DFT results

zirconium tin selenide (ZrSnSe$_{4}$) (space group P2/m) / GGA-PBEsol / average DOS within approximately ±0.2 eV of the Fermi level 0.263 states/eV per atom
Lu1 O7 Sc1 Si2 (space group C2), Va$_\text{O}^{0}$ defect (site 3 of 4), 33-atom cell, from the pure elements / MACE-MPA-0+D3(BJ) (machine-learned potential) / E$_{f}$ 5.95 eV